First-principles data

ωB97X-D3(BJ) run on intermediate of the gas-phase silylation Pt(MeCp)(CH3)3 + SiH2Cl2 → Pt(SiHCl2)(MeCp)(CH3)2 + CH4, singlet, with only the breaking Pt–C and forming Pt–Si bonds present among the reacting bonds finished: r(H–C) for the bond made in the reaction = 2.11 Å, H–C Mayer BO (bond made in the reaction) = 0.07
HSE06-D3(BJ) on r²SCAN+rVV10 geometries run on bilayer of H-MoSTe (S-Mo-Te from the bottom) on WSe2 in AbA AbA stacking, site order bottom to top, uppercase = anion, coherently strained layers (remark: not checked against measurements; sensitive to the layer spacing, which this method didn't relax) finished: E − E(AbA BcB) = 151.28 meV per unit cell
HSE06 run on Sc2Pt (Pnma), crystal structure from r2SCAN, cell edges b, a, c in order of increasing length finished: (ρ₀λ)_a, constant mean free path = 38.2 ×10⁻¹⁶ Ω m², b-axis ρ₀λ figure of merit in the constant-mean-free-path approximation = 19.3 ×10⁻¹⁶ Ω m², ρ₀λ product along c (constant mean free path approximation) = 19.3 ×10⁻¹⁶ Ω m², product of bulk resistivity and electron mean free path ρ_0λ (constant λ, conductivity averaged over directions) = 23.1 ×10⁻¹⁶ Ω m²
r2SCAN run on a-Ga-Zn-O (cation ratio Ga:Zn = 1:2), O atom (neighbours Ga at 1.84 Å (which has 3 O), Zn at 1.88 Å (4 O), Zn at 1.88 Å (4 O); 3.22 Å from the defect) at an O vacancy holding one H (charge 0; as H on metal; the missing O was bonded to 3 Ga; nearest metals Ga at 1.7 Å, Ga at 1.9 Å, Ga at 2.1 Å, Zn at 2.6 Å and Zn at 3.4 Å) (remark: a learned potential made the glass; it may ionize in a larger cell; this form is never the stable one in HSE06) finished: s-orbital spin population in the atom's PAW sphere = 0.006 electrons, p-orbital spin population in the atom's PAW sphere = 0.055 electrons
RPBE//r²SCAN+rVV10 run on Ge(110):H, neutral Al atom on Ge's site, cell cross-section 1.36 nm² parallel to the surface (remark: r2SCAN+rVV10 missed its lab check) finished: ΔE_seg from layer 6 to the surface layer, negative when the atom prefers the surface layer = 0.12 eV, segregation energy from the sixth atomic layer to the second atomic layer, negative if favourable = 0.06 eV, 6th-to-3rd-layer segregation energy, negative when segregation is favoured = 0.03 eV, layer-6-to-layer-4 segregation energy, negative values favour segregation = 0.00 eV, segregation energy from the sixth atomic layer to the top atomic layer, with that site's H gone to the gas as ½ H2 (negative if favourable) = 0.25 eV
PBEsol on r²SCAN geometries run on single interstitial Pt atom in a-Ta4N5, optimized from starting points in the largest free-volume pockets, avg. over sites (remark: not checked against measurements; a learned potential made the glass) finished: E_sol (ref. bulk Pt) = 0.11 eV
r²SCAN+rVV10//rev-vdW-DF2 run on dissociation of adsorbed TaI5 into TaI4* and I* on Al-terminated Al3Ta(110) (remark: the same calculation in rev-vdW-DF2 missed its lab check) finished: intrinsic activation energy of the surface step, from the adsorbed reactant = 0.36 eV, apparent activation energy relative to the gas-phase reactant = -2.53 eV
LAK on r²SCAN geometries run on low-density amorphous InGaZnO4 (4.75 g/cm³), In atom (bonded to 5 O; 3.61 Å from the defect) at an O vacancy (charge 0; the missing O was bonded to 2 Ga and 1 Zn; nearest metals Ga at 2.1 Å, Ga at 2.4 Å, Zn at 2.6 Å, In at 3.6 Å and In at 3.6 Å) (remark: such values missed their lab check, which had only other elements; a learned potential made the glass) finished: ¹¹⁵In quadrupolar coupling constant C_Q = 275 MHz
ωB97X-D3(BJ) run on product complex of the gas-phase reaction Ru(C2H5)Cp(CO)2 + Si(NH2)4 → Ru(NHSi(NH2)3)(C2H5)(CO)2 + CpH, singlet; second reactant: a molecular model of an amino group; surface modeled: silicon nitride finished: entropy relative to the separated reactants at 298 K and 1 bar = -179.1 J/(mol K), additional inter-reactant Ru–N bond distance = 2.18 Å, Mayer bond order of the extra ruthenium–nitrogen bond connecting the two reactant fragments = 0.39, overall charge on the first reactant's atoms by Hirshfeld (stockholder) partitioning = 0.11 e
PBE0-D3(BJ)//ωB97X-D3(BJ) run on gaseous MoCp2(NH2)2, name: diamidobis(cyclopentadienyl)molybdenum (remark: not checked against measurements) finished: vertical ionisation energy (VIE) = 6.19 eV, adiabatic ionization energy (AIE) including structural rearrangement of the cation = 5.77 eV
transition-state theory on HSE06-D3(BJ)//r²SCAN+rVV10 run on amorphous Al2O3 with 7.2 OH per nm², WOCl4 adsorbed, 1.11 nm² cell, gas at 10 Pa (remark: not checked against measurements; includes a surface proton's move; one patch of a glass that a learned potential made; the slab has a lower form) finished: lg θ_eq for molecular adsorption at 250 °C, with no reactions considered = 0.0
PBEsol ΔSCF on r²SCAN+rVV10 geometries run on bare RuAl(110), Xe atom (bonded to Ru of the surface) of reacted XeF2 (split into Xe (on Ru), F (on Al) and F (on Al and Ru)), coverage 1.00 per nm² (remark: its lab check passed, but had no case like this; other products may be lower) finished: Xe 3d5/2 core-level binding energy (CLBE, Fermi-level reference, aligned to one measured peak) = 670.13 eV
r²SCAN+rVV10 run on La-doped wurtzite AlN with La on 33.3% of cation sites, (0001) epitaxial film, -1% biaxial strain, alloy modeled by one Al32La16N48 SQS (remark: not checked against measurements) finished: ε_11^S (static, ⊥ c) = 15.83, static dielectric tensor component ε_33 at fixed strain = 17.60
LDA run on polar orthorhombic HfO2 (space group Pca2_1) with 12.5% of the cations replaced by La and 6.25% by W, zero pressure, one Hf26La4W2O64 SQS finished: mean static k value at fixed strain = 25.5, static dielectric constant along the long a axis at fixed strain = 21.2, constant-strain static dielectric constant, b-axis component = 29.4, low-frequency dielectric constant along [001], the polar axis, at constant strain = 26.0
scalar-relativistic ωB97M-V run on free pair of neutral oxygen and krypton atoms, energy: CM frame, scattering: classical, potential: repulsive part, state: lowest found (remark: not checked against measurements) finished: diffusion cross section at 100 eV = 2.59 Å², diffusion cross section at 300 eV = 1.57 Å², diffusion cross section at 1000 eV = 0.742 Å², diffusion cross section at 3000 eV = 0.329 Å²
a collision-limit estimate on CCSD(T)//PBE0-D3(BJ) run on gas-phase reaction TiBr(OMe)3 → Ti(OMe)3 + Br (remark: not checked against measurements) finished: log10(k∞,max/s⁻¹) at 200 °C = -20.6, log10(k∞,max/s⁻¹) at 300 °C = -13.7, log10(k∞,max/s⁻¹) at 400 °C = -8.9
r²SCAN with HSE06 band edges + a hydrogenic model with r²SCAN's band mass run on 3C-SiC (F-43m), antimony replacing carbon (remark: this method missed its lab check) finished: (+1/0) defect level above the top of the valence band = 2.19 eV, donor ionization energy (+1/0) = 0.04 eV
r2SCAN run on a-In-Zn-O (cation ratio In:Zn = 1:5), Zn atom (neighbours O at 1.94, 1.94 and 1.95 Å; H at 1.64 Å; nearest metal Zn at 2.97 Å; 1.64 Å from the defect) at interstitial H (charge -1; as H on metal; nearest metals Zn at 1.6 Å, Zn at 1.7 Å, Zn at 2.4 Å, Zn at 2.6 Å and Zn at 3.1 Å) (remark: such values missed their lab check; a learned potential made the glass; usually not the lowest form at this charge) finished: QCC C_Q for Zn-67 = -7.9 MHz, quadrupolar asymmetry parameter η_Q = 0.35
LDA run on non-polar orthorhombic (Pbcn) HfO2 with Ti on 6.25% of the cation sites, clamped to the polar phase's (001) plane at -1% biaxial strain, in its own lowest orientation, one quasi-random Hf30Ti2O64 cell (remark: not checked against measurements) finished: energy relative to the polar o-phase (Pca2_1) film = 94.0 meV per formula unit
r²SCAN+rVV10 run on Pca2_1 ZrO2 (110) slab in vacuum (8 cation layers), polar axis: c, adsorbed H2O: 3 per face, cell area: 37 Å² (remark: not checked against measurements; sensitive to the arrangement of H; the k-mesh can miss a band edge) finished: E_ea relative to the bulk conduction-band edge (mean of both sides) = 1.49 eV
B2GP-PLYP-D3(BJ)//ωB97X-D3(BJ) run on Cl⁺ fragment ion production via e⁻ + ZnCl2(CO) → ZnCl(CO) + Cl⁺ + 2e⁻ in the gas phase (remark: not checked against measurements; a ligand is only loosely held, with no true bond) finished: thermodynamic threshold (T = 0 K) = 17.30 eV
ωB97M-V//ωB97X-D3(BJ) run on gas-phase dissociation In(NEtMe)2 → In(NEtMe) + NEtMe (remark: not checked against measurements) finished: dissociation energy at 0 K = 0.62 eV
ωB97M-V//ωB97X-D3(BJ) run on gas-phase ion-pair formation e⁻ + Ru(EtCp)Et(CO)2 → Ru(EtCp)(CO)2⁻ + C2H5⁺ + e⁻ (remark: not checked against measurements) finished: thermodynamic threshold (T = 0 K) = 8.50 eV
PBEsol run on Mg-Hf co-doped h-BN-like AlN (4.17% Mg, 4.17% Hf of cation sites), constrained to be planar, zero pressure, one Al44Mg2Hf2N48 SQS (remark: not checked against measurements) finished: cell parameter a = 3.331 Å, c lattice parameter = 4.176 Å
r²SCAN with semicore states run on non-crystalline In2O3, O atom (bonded to 4 In at 2.10 to 2.22 Å), defect-free quenched configuration #2 (remark: such values missed their lab check; a learned potential made the glass) finished: ¹⁷O C_Q = -0.89 MHz
HISS run on O vacancy plus added NH near the interface between amorphous HfO2 and the amorphous In2O3 beneath it, depth in a-In2O3 = 2.4 Å, relative to interface 1 (remark: one site in one model; a metastable level in HSE06; the glass itself may hold the carrier; the passivant doesn't stay bonded at the defect; includes a wider rearrangement of the stack; its depth differs with its charge; the same calculation in HSE06 missed its lab check) finished: (+2/+1) charge transition level above the a-In2O3 VBM = 2.22 eV
rev-vdW-DF2 run on elementary step MoO2(NH)Br* + H* → MoO2(NH)* + HBr* on β-Mo2N(001) with mixed Mo/N termination (remark: this method puts whole depositions too far uphill; the program warned about an electronic state) finished: reaction energy with each species adsorbed separately = 2.14 eV
r2SCAN run on amorphous Ga-Zn oxide (Ga:Zn = 5:1), Ga atom (neighbours O at 1.86, 1.91 and 1.91 Å; H at 1.95 Å; nearest metal Ga at 2.96 Å; 1.69 Å from the defect) with the most spin in its sphere at an O vacancy holding one H (charge 0; as H on metal; the missing O was bonded to 3 Ga; nearest metals Ga at 1.7 Å, Ga at 2.2 Å, Ga at 2.3 Å, Zn at 3.2 Å and Ga at 3.5 Å) (remark: not checked against measurements; a learned potential made the glass; this method's Ga and In couplings were 30 to 70% too small in two measured radicals; the isotropic part lacks core polarization; this form is never the stable one in HSE06) finished: ⁶⁹Ga Fermi-contact hyperfine constant = 2727 MHz, smallest-magnitude principal component of the ⁶⁹Ga HFC tensor = 2667 MHz, gallium-69 principal hyperfine parameter A of intermediate magnitude = 2669 MHz, ⁶⁹Ga HFC tensor principal value of greatest magnitude = 2844 MHz
rev-vdW-DF2//PBE0-D3(BJ) run on gas-phase reaction N2H4 → NHNH + H2 (remark: not checked against measurements) finished: reaction enthalpy at 298 K = 98.2 kJ/mol
harmonic transition-state theory on rev-vdW-DF2 run on SiClI2* dissociation into SiClI* and I* on the Si-terminated C49-TiSi2(021) surface (a < c < b) (remark: this method missed its lab check on barriers; the surface itself rearranges; an adsorbate has partly split; the barrier may be far too high, as the path may not begin at the reactant's lowest pose) finished: 200 °C forward rate constant, log10(k/s⁻¹) = 7.6, 300 °C forward rate constant, log10(k/s⁻¹) = 8.6, 400 °C forward rate constant, log10(k/s⁻¹) = 9.3
r²SCAN+rVV10 run on clean (0001) surface of cobalt, reaction CoCp2 → C10H9Co* + H* (by C-H scission; CoCp2 = bis(cyclopentadienyl)cobalt) at a full inhibitor layer of (dimethylamino)trimethylsilane (bound by SiMe3(NMe2) → SiC5H14N* + ½ H2; 2.0 per nm²), less one molecule per cell,, cell footprint 1.47 nm² (remark: its electronic state is in doubt) finished: r‡(C–H) for the reacting atoms = 1.44 Å, r‡(H–Co) for the reacting atoms = 1.55 Å, r‡(C–Co) for the reacting atoms = 1.93 Å
DLPNO-CCSD(T)/CBS//B3LYP-D4 plus ωB97M-V/SMD solvation run on aqueous-phase B–O hydrolysis of the borosilicate glass model B(OH)2–OSi(OH)3 with H3O⁺ as the acid, 1 further explicit water, etchant at 1 mol/L, associative path (remark: this method missed its lab check; with so few waters the separated reactants lie too high, so the etchant seems too reactive) finished: overall free-energy barrier ΔG‡ (25 °C, largest climb from the reactants or any earlier minimum) = 79.4 kJ/mol, decadic logarithm of the Eyring–Polanyi rate per bond in s⁻¹ at 25 °C with etchant at 1 mol dm⁻³ = -1.1